Calculated properties

| Compound | System | Method | Remark | Result |
|---|---|---|---|---|
| one Zn atom on substrate-free monolayer 1H-WS2 with a W-centred vacancy complex that includes all six S neighbours, three from each face | where it lands, in a periodic sheet of 74 atoms | r²SCAN+rVV10 | - | highest occupied level relative to vacuum on the atom side -5.73 eV; lowest unoccupied level relative to vacuum on the atom side -5.58 eV |
| single Ir atom on unsupported monolayer hexagonal BN with a one-ring, six-atom pore | where it lands, in a periodic sheet of 66 atoms | HSE06+rVV10 on r²SCAN+rVV10 geometries | - | highest occupied level relative to vacuum on the atom side -5.47 eV; lowest unoccupied level relative to vacuum on the atom side -2.90 eV |
| single Mg atom on freestanding 1T-SnS2 monolayer with one S vacancy in the top S layer | where it lands from above, in a periodic sheet of 47 atoms | HSE06+rVV10 on r²SCAN+rVV10 geometries | - | highest occupied level relative to vacuum on the atom side -5.87 eV; lowest unoccupied level relative to vacuum on the atom side -4.51 eV |
| one Pd atom on free-standing monolayer h-BN with a single B vacancy, at 4% biaxial tension | where it lands, in a periodic sheet of 71 atoms | r²SCAN+rVV10 | - | highest occupied level relative to vacuum on the atom side -4.84 eV; lowest unoccupied level relative to vacuum on the atom side -4.39 eV |
| one Ni atom on a free-standing 1H-MoS2 monolayer with a top-bottom S vacancy pair at the closest possible separation | where it lands, in a periodic sheet of 79 atoms | HSE06+rVV10 on r²SCAN+rVV10 geometries | - | highest occupied level relative to vacuum on the atom side -6.19 eV; lowest unoccupied level relative to vacuum on the atom side -4.46 eV |
| lone silver atom on a free-standing one-layer 1H-WSe2 membrane with a top-side Se vacancy dimer | where it lands from above, in a periodic sheet of 79 atoms | HSE06+rVV10 on r²SCAN+rVV10 geometries | - | highest occupied level relative to vacuum on the atom side -4.74 eV; lowest unoccupied level relative to vacuum on the atom side -3.96 eV |
| free-standing pristine monolayer 1H-WS2 | - | HSE06+rVV10 on r²SCAN+rVV10 geometries | - | ε_HOMO relative to E_vac -6.19 eV; lowest unoccupied molecular orbital (LUMO) energy with respect to vacuum -3.83 eV |
| single Zr adatom on free-standing monolayer h-BN with an H-terminated six-atom ring vacancy (6 rim atoms, one H each) | where it lands, in a periodic sheet of 72 atoms | HSE06+rVV10 on r²SCAN+rVV10 geometries | - | highest occupied level relative to vacuum on the atom side -3.59 eV; lowest unoccupied level relative to vacuum on the atom side -2.07 eV |
| one Ru atom on a free-standing pristine WSe2 monolayer with the trigonal prismatic 1H structure | where it lands, in a periodic sheet of 81 atoms | HSE06+rVV10 on r²SCAN+rVV10 geometries | - | highest occupied level relative to vacuum on the atom side -5.02 eV; lowest unoccupied level relative to vacuum on the atom side -3.56 eV |
| single In atom on freestanding 1T-SnS2 monolayer with one S vacancy in the top S layer | where it lands from above, in a periodic sheet of 47 atoms | HSE06+rVV10 on r²SCAN+rVV10 geometries | - | highest occupied level relative to vacuum on the atom side -5.58 eV; lowest unoccupied level relative to vacuum on the atom side -4.86 eV |
| lone potassium atom on a free-standing one-layer 1H-MoS2 membrane with a small pore of two neighbouring missing S columns | where it lands, in a periodic sheet of 77 atoms | HSE06+rVV10 on r²SCAN+rVV10 geometries | - | highest occupied level relative to vacuum on the atom side -5.26 eV; lowest unoccupied level relative to vacuum on the atom side -4.07 eV |
| Cu/GaS monolayer with one upper-face S monovacancy (one Cu atom, no substrate) | where it lands from above, in a periodic sheet of 63 atoms | HSE06+rVV10 on r²SCAN+rVV10 geometries | - | highest occupied level relative to vacuum on the atom side -5.10 eV; lowest unoccupied level relative to vacuum on the atom side -4.10 eV |
| single Ta atom on free-standing monolayer 1H-MoS2 with a V_MoS3 vacancy complex (one Mo and three neighbouring S, cut from the upper face) | where it lands from above, in a periodic sheet of 77 atoms | HSE06+rVV10 on r²SCAN+rVV10 geometries | - | highest occupied level relative to vacuum on the atom side -6.30 eV; lowest unoccupied level relative to vacuum on the atom side -5.69 eV |
| free-standing monolayer 1H-MoS2 with one Nb_Mo substitutional defect and one adsorbed Bi atom | where it lands, in a periodic sheet of 81 atoms | HSE06+rVV10 on r²SCAN+rVV10 geometries | - | highest occupied level relative to vacuum on the atom side -5.82 eV; lowest unoccupied level relative to vacuum on the atom side -4.29 eV |
| one Cr atom on free-standing monolayer 1H-MoSe2 with a vacancy of one Mo and all its six Se neighbours | where it lands, in a periodic sheet of 74 atoms | HSE06+rVV10 on r²SCAN+rVV10 geometries | - | highest occupied level relative to vacuum on the atom side -5.69 eV; lowest unoccupied level relative to vacuum on the atom side -5.16 eV |
| one Mg atom on a free-standing 1H-MoSe2 monolayer with a top-bottom Se vacancy pair at the closest possible separation | where it lands, in a periodic sheet of 79 atoms | HSE06+rVV10 on r²SCAN+rVV10 geometries | - | highest occupied level relative to vacuum on the atom side -5.05 eV; lowest unoccupied level relative to vacuum on the atom side -3.91 eV |
| one Li atom on a free-standing pristine WS2 monolayer with the trigonal prismatic 1H structure | where it lands, in a periodic sheet of 81 atoms | r²SCAN+rVV10 | the spin state depends on the k-mesh | highest occupied level relative to vacuum on the atom side -3.56 eV; lowest unoccupied level relative to vacuum on the atom side -3.49 eV |
| single Pt atom on Se-deficient freestanding monolayer 1H-MoSe2, one Se atom removed from the top surface | where it lands from above, in a periodic sheet of 80 atoms | HSE06+rVV10 on r²SCAN+rVV10 geometries | - | highest occupied level relative to vacuum on the atom side -5.73 eV; lowest unoccupied level relative to vacuum on the atom side -4.01 eV |
| one Pt atom on suspended single-layer 1T-HfS2 with a closest-spaced pair of V_S, one per face | where it lands, in a periodic sheet of 46 atoms | HSE06+rVV10 on r²SCAN+rVV10 geometries | - | highest occupied level relative to vacuum on the atom side -5.01 eV; lowest unoccupied level relative to vacuum on the atom side -4.69 eV |
| single Na atom on defective monolayer h-BN (free-standing, 4-atom vacancy: one N and its three first neighbours) | where it lands, in a periodic sheet of 68 atoms | HSE06+rVV10 on r²SCAN+rVV10 geometries | - | highest occupied level relative to vacuum on the atom side -6.39 eV; lowest unoccupied level relative to vacuum on the atom side -4.87 eV |
| one V atom on free-standing monolayer 1T-ZrS2 with one S vacancy in the upper face | where it lands from above, in a periodic sheet of 47 atoms | HSE06+rVV10 on r²SCAN+rVV10 geometries | the spin state depends on the k-mesh | highest occupied level relative to vacuum on the atom side -4.95 eV; lowest unoccupied level relative to vacuum on the atom side -4.61 eV |
| lone platinum atom on a free-standing one-layer 1H-MoS2 membrane with a small pore of two neighbouring missing S columns | where it lands, in a periodic sheet of 77 atoms | HSE06+rVV10 on r²SCAN+rVV10 geometries | - | highest occupied level relative to vacuum on the atom side -6.06 eV; lowest unoccupied level relative to vacuum on the atom side -4.97 eV |
| one Pb atom on free-standing pristine monolayer 1H-WS2 | where it lands, in a periodic sheet of 81 atoms | r²SCAN+rVV10 | - | highest occupied level relative to vacuum on the atom side -4.43 eV; lowest unoccupied level relative to vacuum on the atom side -3.84 eV |
| one K adatom on free-standing monolayer h-BN with a four-atom hole (one N and its three neighbours) whose 6 rim atoms are replaced by O | where it lands, in a periodic sheet of 68 atoms | HSE06+rVV10 on r²SCAN+rVV10 geometries | - | highest occupied level relative to vacuum on the atom side -2.13 eV; lowest unoccupied level relative to vacuum on the atom side -1.78 eV |